DFT results

[DFT (PBEsol)] Cu2Si in P-62m, neutral H in an interstitial position, in the copper-rich limit, using a cell of 27 atoms: E_f = 1.33 eV
[DFT (PBEsol)] Zr4NiS8 in C2/m, neutral C in an interstitial position, vs. pure elements, 26 atoms/cell: E_f = 4.96 eV
[rVV10] Pt3ZrTeSe7 in P3m1, neutral native Zr interstitial, vs. pure elements, 36 atoms/cell: E_f = -1.31 eV
[r2SCAN meta-GGA] La2Cu3Al in P6_3/mmc, neutral La antisite on the Al site, vs. pure elements, 36 atoms/cell: E_f = 2.77 eV
[DFT-LDA] AlSbSe4 in C2/m, neutral native Se interstitial, vs. pure elements, 36 atoms/cell (remark: doubtful: it includes the strain energy of another functional's geometry): E_f = -0.46 eV
[HSE06 hybrid DFT] ordered Hf0.5Zr0.5Sb0.5As0.5 in P-6m2, neutral Hf vacancy, vs. pure elements, 32 atoms/cell (remark: doubtful: it includes the strain energy of another functional's geometry): E_f = 2.46 eV
[r2SCAN+D3(BJ)] ordered GaP0.75As0.125Sb0.125 in Amm2, neutral Ga vacancy (next to 3 P and 1 Sb), vs. pure elements, 32 atoms/cell (remark: doubtful: it includes the strain energy of another functional's geometry): E_f = 3.35 eV
[r2SCAN+SOC] Ti3HfCN3 in Pm-3m, neutral N antisite on the C site, vs. pure elements, 32 atoms/cell: E_f = -1.54 eV
[DFT (PBEsol)] Ir2CuZn5 in I4/mmm, neutral Cu-on-Zn antisite (next to 4 Ir and 8 Zn), 32-atom cell, from the pure elements: E_f = -0.04 eV
[PET-OMat-S+D3(BJ) (machine-learned potential)] Hf4SnSe9Te in Cm, neutral Se vacancy (site 9 of 9), vs. pure elements, 30 atoms/cell: E_f = 3.07 eV
[HSE06 hybrid DFT] TiMo5PtAl in Pmm2, neutral Ti vacancy, 32-atom cell, from the pure elements (remark: doubtful: it includes the strain energy of another functional's geometry): E_f = 3.78 eV
[DFT (PBEsol)] ordered Ag3In0.25Al0.75 in P4/mmm, neutral native Al interstitial, vs. pure elements, 32 atoms/cell: E_f = 2.48 eV
[r2SCAN meta-GGA] YMnVSi2 in I-4m2, neutral vanadium vacancy, vs. pure elements, 25 atoms/cell (remark: doubtful): E_f = 1.60 eV
[OFR2] Zr2Ta4C5Si in Pm, neutral C vacancy (site 4 of 5), vs. pure elements, 24 atoms/cell (remark: doubtful: it includes the strain energy of another functional's geometry): E_f = 1.78 eV
[DFT (PBEsol)] TiCoNi2Si2 in P2_1/m, neutral Ti antisite on the Si site (7-fold site), vs. pure elements, 24 atoms/cell: E_f = 1.36 eV
[DFT (PBEsol)] Zr2Ta2WC5 in C2/m, neutral Zr vacancy, 30-atom cell, from the pure elements (remark: doubtful: it relaxed to a cell whose proportions differ from the given one's by over 8%): E_f = 5.96 eV
[HSE06 hybrid DFT] La2RuPd in Fm-3m, neutral Pd antisite on the La site, vs. pure elements, 32 atoms/cell (remark: doubtful: it includes the strain energy of another functional's geometry): E_f = 1.68 eV
[r2SCAN+SOC] Ti2CuSn in P4/mmm, neutral Ti antisite on the Sn site, vs. pure elements, 32 atoms/cell: E_f = 1.61 eV
[HSE06 hybrid DFT] Ba2Pt3 in C2/c, neutral Pt vacancy (site 2 of 2), in the barium-rich limit, using a cell of 30 atoms (remark: doubtful: it includes the strain energy of another functional's geometry): E_f = 0.51 eV
[r2SCAN meta-GGA] Na2IrF6 in P-31m, neutral Na vacancy, 27-atom cell, from the pure elements (remark: doubtful): E_f = 4.21 eV
[DFT (PBEsol)] ordered In0.4Al0.6P in I-4m2, neutral P vacancy (next to 2 Al and 2 In), vs. pure elements, 30 atoms/cell: E_f = 3.18 eV
[r2SCAN meta-GGA] Cd3Zn4O7 in Cm, neutral Cd antisite on the Zn site (site 1 of 4), vs. pure elements, 28 atoms/cell: E_f = 1.06 eV
[MACE-MPA-0 (machine-learned potential)] InAl2NP2 in I-4m2, neutral Li in an interstitial position, vs. pure elements, 30 atoms/cell: E_f = -0.38 eV
[GAM] Mo2VO6 in P4_2/mnm, neutral O vacancy (site 1 of 2), vs. pure elements, 36 atoms/cell (remark: doubtful: it includes the strain energy of another functional's geometry): E_f = 4.15 eV
[r2SCAN+SOC] SrRh2Ga2 in I4/mmm, neutral Ga vacancy, 25-atom cell, from the pure elements (remark: doubtful: it includes the strain energy of another functional's geometry): E_f = 2.93 eV
[SG4] Ga5AlAsSb5 in Pm, neutral Al antisite on the Ga site (site 1 of 5), vs. pure elements, 24 atoms/cell: E_f = 0.04 eV
[DFT (PBEsol)] V2Te3 in R-3c, neutral vanadium antisite on the Te site, in the tellurium-rich limit, using a cell of 30 atoms: E_f = 4.45 eV
[r2SCAN meta-GGA] WSi2C3 in P3m1, neutral H in an interstitial position, vs. pure elements, 24 atoms/cell: E_f = 0.17 eV
[PET-MAD-S 1.6 (machine-learned potential)] HfPd6Zn5 in Cmmm, neutral Hf antisite on the Zn site (site 1 of 3), vs. pure elements, 36 atoms/cell: E_f = 0.26 eV
[WC] NbMo2Se4Te2, neutral Te-on-Se antisite (next to 2 Mo and 1 Nb) in a sheet, 27-atom cell, from the pure elements (remark: doubtful: it includes the strain energy of another functional's geometry): E_f = 0.69 eV
[DFT (PBEsol)] NbCoAl5 in P4/mmm, neutral Al vacancy (12-fold site), vs. pure elements, 28 atoms/cell: E_f = 1.01 eV
[rVV10] ordered GaSe0.625S0.375 in P3m1, neutral Se vacancy (site 4 of 5), vs. pure elements, 48 atoms/cell: E_f = 2.46 eV